monoclinic K$_{2}$SrPbF$_{8}$ (P2/m, no. 10)
functional: r2SCAN
formation energy: -3.0 eV per atom

monoclinic K$_{3}$TlLa$_{2}$O$_{6}$ (C2/m, no. 12)
functional: r2SCAN
electron mass (at 10° from a): 0.66 m_e
electron mass (along b): 0.72 m_e
electron mass (at 10° from the normal to the ab plane): 0.82 m_e

tetragonal ordered Ta$_{0.8}$Nb$_{0.2}$Ru (P4/mmm, no. 123)
functional: r2SCAN
mean interband ε2 from 800 to 2500 nm: 37

PuPdP (P63/mmc)
functional: r2SCAN
nearest neighbours (Pd–P): 2.43 Å
nearest neighbours (Pu–Pd): 3.10 Å

cubic VFeSb
functional: r2SCAN
spin polarisation at Fermi level: 97 %

rhombohedral FrAuH$_{2}$ (R-3m, no. 166)
functional: r2SCAN+rVV10
distance to the next valence band: 1.20 eV

triclinic Ag$_{2}$CuAsO$_{4}$ (P1, no. 1)
functional: r2SCAN
bulk over shear modulus: 3.75
longitudinal sound speed: 4.03 km/s
transverse sound speed: 1.79 km/s
mean sound speed: 2.02 km/s
Debye temperature: 252 K
minimum lattice thermal conductivity: 0.75 W/(m K)

monoclinic Ca$_{8}$RhAu$_{2}$ (C2/m, no. 12)
functional: r2SCAN
states at the Fermi level: 0.71 per eV per atom

monoclinic NiInS$_{2}$ (Cc, no. 9)
functional: r2SCAN
magnetisation: 0.14 T
spin polarisation at Fermi level: -98 %

Ba2CaLaS4 (P2/m)
functional: r2SCAN+rVV10
resistivity times mean free path along worst axis: 36.2 ×10⁻¹⁶ Ω m²

orthorhombic ordered Cs$_{0.8}$Rb$_{0.2}$Br (Immm, no. 71)
functional: r2SCAN+rVV10
distance to the next valence band: 0.00 eV

rhombohedral Sc$_{8}$As$_{3}$PTe$_{4}$ (R-3m, no. 166)
functional: r2SCAN
absorption of a small sphere in water (400 to 700 nm): 12 μm²/μm³
absorption of a small sphere in water (700 to 1350 nm): 9.6 μm²/μm³

triclinic C$_{18}$H$_{24}$K$_{2}$O$_{8}$S$_{2}$ (P-1, no. 2)
functional: r2SCAN+rVV10
electron density of states mass: 7.0 m_e
effective density of conduction states at 300 K: 4.7e+20 per cm³
distance to the next conduction band: 0.13 eV
hole mass: 16 m_e
hole density of states mass: 13 m_e
effective density of valence states at 300 K: 1.1e+21 per cm³

monoclinic BaLa$_{5}$Te$_{6}$ (C2/m, no. 12)
functional: r2SCAN+rVV10
elastic constant (C11): 88.1 GPa
elastic constant (C12): 29.3 GPa
elastic constant (C13): 47.5 GPa
elastic constant (C22): 89.5 GPa
elastic constant (C23): 47.2 GPa
elastic constant (C33): 70.8 GPa

tetragonal Ba$_{2}$Au$_{7}$Ge (P-4m2, no. 115)
functional: r2SCAN
states at Fermi level with spin-orbit coupling: 0.27 per eV per atom

Ba2MnInTe5 (Cmc21)
functional: HSE06
calculated band gap: 0.0 eV